Simulation summary

The (110) facet of ordered Sc₀.₈In₀.₂N (#139) (d_slab = 4.5 Å) was studied in DFT-r2SCAN, where its surface energy σ equals 1.23 J/m².

TiNbRu2 (Fm-3m) was studied in DFT-PBEsol, where its lattice parameter along the a axis equals 6.188 Å, its crystal density equals 9.614 g/cm3, its average nearest-neighbor distance ⟨d_NN⟩ equals 2.679 Å and its shortest interatomic distance equals 2.679 Å.

The (11-20) facet of ordered Cd₀.₂Zn₀.₈Se (#160) (d_slab = 8.1 Å) was studied in DFT-PBEsol, where its ionization energy equals 5.71 eV.

Sn₃S₄TeSe (#156) was studied in DFT-PBE, where its computed band-gap energy equals 0.00 eV.

A sheet of CoNiBr4 (C2/m) (2 layers) was studied in PBE+U, where its ionization energy equals 6.43 eV.

Within DFT-PBE, half-Heusler ScPdSb (remark: doubtful: the gap is so narrow that the bands may be inverted) is found to have a CBM effective mass of 0.80 m_0.

Within SevenNet-0 (machine-learned potential), a neutral vacancy on the Zn sublattice in rock-salt ZnO (#225) (O-rich environment, 54 atoms per supercell) is found to have a formation enthalpy of 0.31 eV.

Within revPBE, a two-dimensional structure of ZrSnS₄ is found to have a computed band-gap energy of 0.42 eV.

The (100) facet of SrZrO₃ (#62) (d_slab = 8.7 Å) was studied in DFT-PBEsol, where its ionization energy equals 5.91 eV.

Within DFT-PBE, a neutral S vacancy (site 2 of 3) in monoclinic Ga2S3 (Cc) (30-atom cell, Ga-rich) is found to have a formation enthalpy of 1.56 eV.

TiW₄ (#69) was studied in EAM (force field) (remark: without LO-TO splitting), where its highest-frequency Γ mode without LO–TO splitting equals 272 cm⁻¹.

Al3Ga3As4Bi2 (Cm) was studied in DFT-r2SCAN, where its computed largest energy gap near the Fermi level equals 0.319 eV and its computed HOMO-LUMO gap equals 0.319 eV.

Within PBE0@PBE, the (11-20) facet of GaAlB₂N₄ (#156) (d_slab = 5.8 Å) is found to have an ionization energy of 6.32 eV.

Within vdW-DF, the (110) surface of rock-salt TiC (Fm-3m) (19.9 Å film) is found to have a near-Fermi-level density of states (DOS, window half-width ≈ 0.2 eV) of 0.254 states/eV per atom.

Within DFT-PBE, Pd₅PtGa₂ (#139) is found to have a V/N of 15.1 A^3/atom.

As measured, InSb (F-43m) has a bulk modulus of 47.4 GPa (zincblende). zinc-blende InSb (#216) was studied in PET-OMAD-S (machine-learned potential), where its compression modulus equals 49 GPa.

Within WC, a thin film exposing the (0001) face of Bi (roughly 8 Å in thickness, outermost Bi sites occupied by Sn) is found to have a near-Fermi-level density of states (DOS, window half-width ≈ 0.2 eV) of 0.786 states/eV per atom.

A thin film exposing the (100) face of BaMgGe (roughly 12 Å in thickness, outermost Mg sites occupied by Ag) was studied in DFT-PBE, where its workfunction equals 2.84 eV.

ZrWC (P3m1) was studied in LAK, where its near-Fermi-level density of states (DOS, window half-width ≈ 0.4 eV) equals 0.365 states/eV per atom.

A two-dimensional structure of GeSb₂Se₄ (#160) (1-layer-thick film) was studied in r2SCAN+rVV10 (remark: doubtful), where its E_vac − E_CBM equals 5.56 eV.

InAl₂As₂P (#156) was studied in PET-OMat-S (machine-learned potential), where its mixing energy relative to InAl₂As₃ and InAl₂P₃ in the P3m1 structure equals 11.60 meV per atom.

A neutral H interstitial defect in B20 PtAl (supercell size: 32 atoms) was studied in DFT-PBE, where its maximum host-atom displacement Δr_max equals 0.073 Å.

In experiments on Se (P3121), the band gap is 1.8 eV (grey (trigonal)). Within r2SCAN+D3(BJ), Se (#152) is found to have a computed largest energy gap near the Fermi level of 0.640 eV and a computed HOMO-LUMO gap of 0.640 eV.

Within DFT-r2SCAN, a Ge atom occupying a Si lattice site (next to 6 Co, 1 Ir and 6 Si) in IrCo₃Si₄ (#146) (12.5% Ge-doped) is found to have a lattice parameter along the a axis of 6.359 Å, a lattice parameter c of 7.857 Å, a mean distance between the dopant and its 13 nearest neighbours of 2.621 Å and an atomic volume change ΔΩ/Ω_0 of 1.436 %.